First-principles data

formula, space group, functional, remark, mixing energy relative to InGaS2Se and AlGaS2Se in the Cm structure [meV atom⁻¹]
AlInGa2S4Se2, No. 1, LDA, doubtful: it includes the strain energy of another functional's geometry, -2.017